molybdenum monocarbide (P-6m2, no. 187), vanadium diffusion via vacancies, occupying the Mo lattice site, associated with a missing Mo atom by optB86b-vdW on r²SCAN geometries (remark: not checked against measurements) → binding energy of the solute–vacancy pair (positive values mean binding) 0.10 eV
a Ge dangling bond (backed by two Ge and one Si) with added F near the interface of SiO2 on relaxed Si0.25Ge0.75(001), 0.5 Å into the Si0.25Ge0.75 from interface 2 by HISS (remark: one site in one model; the site was built around H, so may be tight; a lower structure may be missing; not checked against measurements) → passivation reaction energy Er (products minus reactants) using F2 molecules as the reference, with the Fermi level halfway between the Si0.25Ge0.75 band edges -4.08 eV, ΔE_pass for HF → 1/2 H2 passivation (exothermic < 0), EF at midgap of Si0.25Ge0.75 -1.04 eV
O interstitial defect in amorphous InGaZnO4, cooling rate = 270 K/ps by DFT-HSE06 (remark: a learned potential made the glass; not checked against measurements; it may sooner change its charge at some sites; a lower hop is often missed) → standard deviation over sites of the lowest single-hop barrier (charge -2, the spare oxide ion moves on) 0.30 eV
iridium (Fm-3m, no. 225), (111) cleavage through a layer of substitutional Sc on Ir sites, 3.91 Sc atoms/nm² (1 per 4 primitive surface cells), charge-neutral supercell, cleaved between atomic layers 2.22 Å apart by RPBE on rescaled r²SCAN geometries (remark: not checked against measurements) → relaxed work of separation W_sep (both surfaces combined) 4.00 J m⁻²
rutile titanium dioxide (P42/mnm, no. 136), (Ga_Ti–Ga_Ti) defect complex, charge -1, spin 1/2, about C2 symmetry, nucleus: O with 3 Ti at 1.94 to 2.00 Å, 2.74 Å from the atom with the most spin, mean of 4 alike by DD-PBE0 on HSE06 geometries (remark: this charge is never the stable one) → ¹⁷O isotropic hyperfine coupling constant -2.88 MHz, axial component of the ¹⁷O hyperfine tensor, (A∥ − A_iso)/2 -4.56 MHz, CQ(¹⁷O) 1.60 MHz, ∫(ρ↑ − ρ↓) dV over the atom's Voronoi cell 0.025 electrons
bare siloxane-terminated α-quartz SiO2(0001), reaction ZrCp(NMe2)3 → Zr(C5H5)(NMe2)2* + NMe2* (dissociative adsorption), 1.44 nm² surface cell by HSE06-D3(BJ)//r²SCAN+rVV10 with a ωB97M-V cluster correction (remark: r2SCAN+rVV10 missed its lab check on barriers; another bond may react more easily; may be largely strain; the saddle may be that of another motion) → reverse barrier from an intermediate 0.06 eV
reaction Ti(N(CH3)2)2Cl2(g) + 6 SiHCl3(g) → TiSi2(s) + 3 SiCl4(g) + 2 CH3NCH2(g) + SiCl2(g) + H2(g) + 6 HCl(g) by optB88-vdW//rev-vdW-DF2 (remark: this method missed its lab check, putting depositions too far uphill) → ΔE_elec of reaction 9.62 eV, Gibbs free energy change at 200 °C for gaseous reactants and products each at 1 bar 5.52 eV, Gibbs free energy change at 300 °C for gaseous reactants and products each at 1 bar 4.78 eV, Gibbs free energy change at 400 °C for gaseous reactants and products each at 1 bar 4.03 eV
initially bare monoclinic WO3(001), after adsorbing 5.5 HBr per nm², removal of one surface atom as H2O(g), 1.08 nm² cell by rev-vdW-DF2//r²SCAN+rVV10 (remark: not checked against measurements; an upper bound) → energy of removal at the most favourable site found, using surface ligands where any are needed 1.02 eV
Sb substituting for Si at the coincidence interface of tetragonal MoSi2(110) with Ti(0001), A = 0.71 nm² per solute, coincidence lattice of 4:9 surface meshes, azimuthal rotation 0.1°, Ti strained by 2.8% and 2.5% by DFT-r2SCAN (remark: this method missed its lab check; an idealized interface, with no sites tried inside the Ti; a lower structure may exist; a lower, rearranged form isn't counted; the conductor would break within itself first) → Rice-Wang change in work of separation per solute atom, solute on the MoSi2 fracture surface (negative if embrittling) -1.52 eV, solute-induced change in the work of separation per unit area, with the solute left on the MoSi2 fracture surface -0.34 J m⁻²
monoclinic zirconia, (F_O–Mg_Zr) defect complex, charge 0, spin 1/2, on the O site with 3 Zr at a mean 2.09 Å, about C1 symmetry, nucleus: Zr with 7 O at 2.03 to 2.26 Å, 2.2 Å from the atom with the most spin by DD-PBE0 on HSE06 geometries (remark: this charge is never the stable one; the isotropic part lacks core polarization) → axial hyperfine parameter b of ⁹¹Zr (defined by A∥ = a + 2b) 0.58 MHz
HZO (Cmmm, no. 65), W_Hf defect by DFT-r2SCAN (remark: the spin is unsure) → number of unpaired electrons per defect of charge -3 1
rhodium aluminide (Pm-3m, no. 221), niobium diffusion via vacancies, occupying the Rh lattice site, associated with a missing Rh atom by PBEsol on r²SCAN geometries (remark: not checked against measurements) → binding energy of the solute–vacancy pair (positive values mean binding) 0.10 eV
single Mn atom inserted into an amorphous SiCN:H network with 39 at.% H, q = 0, average of the lowest-energy sites of the cells by DFT-r2SCAN (remark: the glass is a bond-switching model) → Mn Bader charge 1.14 e, total magnetization 5 μB
gold (Fm-3m, no. 225), freestanding 0.71-nm-thick (111)-oriented thin film, slab of 3 atomic layers, ordered N adlayer (6.8 atoms/nm²) on the top surface, 300 K, transport along [1-21] by RPBE on rescaled r²SCAN geometries (remark: not checked against measurements) → ballistic conductance divided by width (Gb/W) 5.19 G₀/nm, ballistic conductance per unit cross-sectional area 0.553 ×10¹⁵ S/m², area-normalized ballistic conductance relative to bulk 0.661, bulk-normalized conductivity (CRTA, same τ as bulk) 0.341, ballistic conductance normalized to the clean-film value in the same crystallographic direction 0.637
otherwise clean (110)-oriented InAs surface, reaction Ga(CH3)2* → GaCH3* + CH3* (decomposition of an adsorbed fragment; the group's CH3 moves to a surface In atom that is bonded to its site, and its Ga atom bonds to a surface As atom that is two bonds from its site) at two bonded surface atoms (In-CH3 and As-Ga(CH3)2), surface cell area 1.57 nm² by transition-state theory on ωB97M-V//r²SCAN+rVV10 (remark: r2SCAN+rVV10 missed its lab check on barriers) → log₁₀ of the first-order rate constant for barrier crossing at 400 °C, in s⁻¹ 4.1, log₁₀ of the first-order rate constant for barrier crossing at 550 °C, in s⁻¹ 5.7, log₁₀ of the first-order rate constant for barrier crossing at 700 °C, in s⁻¹ 6.8
free-standing Hf0.5Zr0.5O2 slab (parent phase: polar orthorhombic Pca21, orientation: (111), cation layers: 6), polar axis ∥ c, Hf–Zr alternating planes, 1×2 cell, 2(OH⁻ on +P face + H⁺ on −P face), 2 La on Hf and 1 V_O per 91 Å² cell, dopants at the −P surface, in its outermost cation layer by LDA on r²SCAN+rVV10 geometries (remark: the same calculation in r2SCAN+rVV10 missed its lab check; includes a lasting rearrangement of the host) → dopant segregation energy (mid-film reference, negative when segregation is favored) -1.774 eV per La
a-InGaZnO (In:Ga:Zn = 1:1:2), O atom (bonded to 1 In, 1 Ga and 2 Zn; 2.70 Å from the defect) at an O vacancy (charge +2; the missing O was bonded to 2 In, 1 Ga and 1 Zn; nearest metals In at 2.3 Å, Zn at 2.5 Å, Ga at 2.8 Å, In at 2.8 Å and Ga at 3.0 Å) by LAK on r²SCAN geometries (remark: such values missed their lab check; a learned potential made the glass) → ¹⁷O C_Q -1.28 MHz
hydroxylated bixbyite Y2O3 (111) slab, 3.1 bridging OH per nm², 0.5 OH per nm² replaced by Br, reaction OH(surface) + 1/2 Br2(g) → Br(surface) + 1/2 O2(g) + 1/2 H2(g), surface unit cell of 1.94 nm² by HSE06//r²SCAN+rVV10 (remark: not checked against measurements) → mean energy change of the reaction on going from zero to this coverage 0.84 eV
GaAs(110) clean surface, reaction TiCl4 → TiCl3* + Cl* (dissociative adsorption), surface cell area 1.35 nm² by r²SCAN+rVV10 → zero-point energy correction to the activation energy from the adsorbed state 0.00 eV, zero-point vibrational contribution to the energy of the activated complex, relative to the separated reactants 0.01 eV, zero-point correction to E_ads before reaction 0.01 eV, zero-point energy correction to the reaction energy from the separated reactants to the product 0.01 eV
atomic I adsorbed on Si-terminated IrSi(011) (axes b < a < c) precovered with 5.1 F per nm², 1.57 nm² cell by r²SCAN+rVV10//rev-vdW-DF2 (remark: the same calculation in rev-vdW-DF2 missed its lab check on clean surfaces) → adsorption energy, with more negative values meaning stronger binding -2.57 eV, E_ads − E_ads(clean surface), positive if weaker 0.10 eV
titanium monosilicide (Pnma, no. 62), nickel diffusion via vacancies, Si-site substitution plus Si vacancy, b < c < a cell convention, element-rich limits at the elemental phases or spontaneous vacancy onset, ignoring other compounds by PBEsol on r²SCAN geometries (remark: the same calculation in r2SCAN missed its lab check; an upper bound; diffusion in real samples may be far faster) → Ea for diffusion, equilibrium cv, Ti-rich 3.97 eV, Ea for diffusion, equilibrium cv, Si-rich 5.68 eV
protonolysis reaction RhF6 + HN(CH3)2 → Rh(N(CH3)2)F5 + HF in the gas phase by transition-state theory with Eckart tunneling on PBE0-D3(BJ)//ωB97X-D3(BJ) (remark: the same calculation in ωB97M-V missed its lab check on rates; in ωB97M-V at 300 °C it's limited by collisions, so only an upper bound; needs a change of spin, so may be far slower; overstated, as the saddle lies below the reactants) → log₁₀(k∞/cm³ molecule⁻¹ s⁻¹) at 100 °C for the quartet pathway -9.4, log₁₀(k∞/cm³ molecule⁻¹ s⁻¹) at 200 °C for the quartet pathway -9.4, log₁₀(k∞/cm³ molecule⁻¹ s⁻¹) at 300 °C for the quartet pathway -9.3, log₁₀(k∞/cm³ molecule⁻¹ s⁻¹) at 400 °C for the quartet pathway -9.3
tungsten (Im-3m, no. 229), Zn solute substituting for W at the 71° mixed dislocation with Burgers vector 1/2⟨111⟩, 1/2⟨111⟩(110) slip system, dislocation line along ⟨111⟩, one defect every 8.2 Å along the dislocation by DFT-PBEsol → nearest-neighbor distance of Zn at the dislocation core 2.48 angstrom, Löwdin charge on Zn at the dislocation core 1.11 e, lowest-energy site to core center distance 1.3 angstrom, excess Voronoi volume of the lowest-energy site, evaluated in the undecorated dislocation core -3.1 %
gaseous CoCp(CO)(CNMe), name: carbonyl(cyclopentadienyl)(methyl isocyanide)cobalt by ωB97X-D3(BJ) → E_ZPE 3.869 eV